First-principles data

amorphous Sc2O3, interstitial Cu, mean over sites by HSE06 (remark: this method failed its lab check; a learned potential made the glass) → transition level ε(0/−1) measured from the VBM 4.00 eV, transition level ε(0/−1) measured down from the CBM 1.49 eV, transition level ε(+1/−1) measured from the VBM 4.26 eV, transition level ε(+1/−1) measured down from the CBM 1.23 eV
a-Al42.86O42.86N14.29, Ge-on-Al substitution, site-averaged by HSE06 (remark: this method failed its lab check in oxides; a learned potential made the glass) → transition level ε(+1/0) measured from the VBM 3.53 eV, transition level ε(+1/0) measured down from the CBM 1.04 eV, transition level ε(0/−1) measured from the VBM 2.49 eV, transition level ε(0/−1) measured down from the CBM 2.08 eV, transition level ε(+1/−1) measured from the VBM 3.01 eV, transition level ε(+1/−1) measured down from the CBM 1.56 eV